First-principles data

* rutile TiO2 (P42/mnm), Tc on Ti's site, charge +2, spin 1/2, about C2 symmetry, nucleus: Ti with 6 O at 1.87 to 2.04 Å, 3.04 Å from the atom with the most spin, mean of 2 alike: DD-PBE0 on HSE06 geometries (remark: not checked against measurements) ⁴⁷Ti quadrupolar coupling constant -16.1 MHz
* w-aluminum nitride, titanium–germanium complex (Ti_Al–Ge_Al), charge +1, spin 1/2, about Cs symmetry, nucleus: Ti with 4 N at 1.95 to 2.11 Å, part of the defect and with the most spin: PBEsol on HSE06 geometries (remark: not checked against measurements) ⁴⁷Ti quadrupolar coupling constant -30.1 MHz
* 4H-SiC (P63mc), S on C's site next to Ti on Si's site, 4H polytype, charge 0, spin 1, on the quasi-cubic site of C and the quasi-cubic site of Si, about C3v symmetry, nucleus: Ti with 4 C at 2.05 to 2.50 Å and 1 S at 2.31 Å, part of the defect and with the most spin: r2SCAN on HSE06 geometries (remark: not checked against measurements) ⁴⁷Ti quadrupolar coupling constant 21.0 MHz
* tetragonal hafnium orthosilicate (I4_1/amd), yttrium–titanium complex (Y_Hf–Ti_Hf), charge 0, spin 1/2, about C1 symmetry, nucleus: Ti with 8 O at 1.96 to 2.57 Å, part of the defect, 2.18 Å from the atom with the most spin: DD-PBE0 on HSE06 geometries (remark: not checked against measurements) ⁴⁷Ti quadrupolar coupling constant 29.9 MHz
* diamond-cubic germanium (Fd-3m), titanium interstitial (Ti_i), at the measured lattice, charge +2, spin 1, about C3v symmetry, nucleus: Ti with 10 Ge at 2.57 to 2.93 Å, part of the defect and with the most spin: r2SCAN on HSE06 geometries (remark: not checked against measurements; a mean over unlike nuclei or directions) ⁴⁷Ti quadrupolar coupling constant 12.2 MHz
* β-Si3N4 (P63/m), P on Si's site next to Ti on Si's site, charge 0, spin 1/2, about C1 symmetry, nucleus: Ti with 4 N at 1.91 to 1.98 Å, part of the defect and with the most spin: r2SCAN on HSE06 geometries (remark: not checked against measurements) ⁴⁷Ti quadrupolar coupling constant 34.3 MHz
* antiferrodistortive STO, rhenium incorporated on the titanium sublattice (Re_Ti), charge +2, spin 1/2, about C1 symmetry, nucleus: Ti with 6 O at 1.89 to 2.01 Å, 3.95 Å from the atom with the most spin: PBEsol on HSE06 geometries (remark: not checked against measurements; some of the distortion may be the host's own) ⁴⁷Ti quadrupolar coupling constant 9.40 MHz
* ordered Hf0.5Zr0.5O2 (Pc), titanium–fluorine complex (Ti_Hf–F_O), polar orthorhombic phase, Hf and Zr in alternate (001) planes, charge +2, spin 1/2, on the O site with 1 Hf and 2 Zr at a mean 2.11 Å, about C1 symmetry, nucleus: Ti with 6 O at 1.88 to 2.11 Å and 1 F at 2.44 Å, part of the defect, 2.1 Å from the atom with the most spin: PBEsol on HSE06 geometries (remark: not checked against measurements) ⁴⁷Ti quadrupolar coupling constant 45.7 MHz
* HfO2 (Pca21), Sc on Hf's site next to Ti on Hf's site, charge 0, spin 1/2, about C1 symmetry, nucleus: Ti with 7 O at 1.98 to 2.28 Å, part of the defect, 2.03 Å from the atom with the most spin: HSE (remark: not checked against measurements; a lower, rearranged state exists; the electron may be partly the host's own) ⁴⁷Ti quadrupolar coupling constant 22.5 MHz, quadrupole asymmetry parameter 0.76